Simulation summary

[DFT-PBEsol] As2In3N in I-4m2, no. 119, (100) surface, thickness t = 4.1 Å: E_vac − E_VBM = 4.65 eV
[DFT-PBE] monoclinic InGaO3 in C2/m, (100) surface, 19.0 Å film: E_vac − E_VBM = 6.63 eV
[PBE+D3] 2H-tin(IV) sulfide, 2D form, 2-layer slab: E_vac − E_VBM = 7.02 eV [experiment: SnS2 (P-3m1): ionisation energy 6.44 eV (single crystal, 300 K, slight surface contamination, possible band bending, XPS)]
[hybrid DFT (HSE06)] Sc2Se3 in Pnma, (010) surface, 5.7 Å film: E_vac − E_VBM = 6.43 eV